First-principles data

## B4 Co2 Ta1 (Immm, no. 71)
RPA@r2SCAN results
E_form: -0.45 eV atom⁻¹

## B1 N2 Sc1 (P21/m, no. 11)
r2SCAN+D3(BJ) results
E_form: -0.60 eV atom⁻¹

## rhombohedral double perovskite Ba2BiTaO6
r2SCAN meta-GGA results
remark: doubtful: it includes the strain energy of another functional's geometry
E_form: -2.80 eV atom⁻¹

## Ba1 Hg1 Si1 Sr1 (F-43m, no. 216)
DFT (PBEsol) results
E_form: -0.44 eV atom⁻¹

## ordered PbS0.5Se0.5 (I41/amd, no. 141)
mBEEF results
remark: doubtful: it includes the strain energy of another functional's geometry
E_form: -0.54 eV atom⁻¹

## Al1 As3 In5 N3 (P3m1, no. 156)
HSE06 hybrid DFT results
remark: doubtful: it includes the strain energy of another functional's geometry
E_form: 0.06 eV atom⁻¹

## Ag1 Cl3 Mg1 (R-3, no. 148)
r2SCAN+D4 results
remark: doubtful: it includes the strain energy of another functional's geometry
E_form: -1.57 eV atom⁻¹

## Ga2 Sc1 (Cmcm, no. 63)
AM05 results
remark: doubtful: it includes the strain energy of another functional's geometry
E_form: -0.48 eV atom⁻¹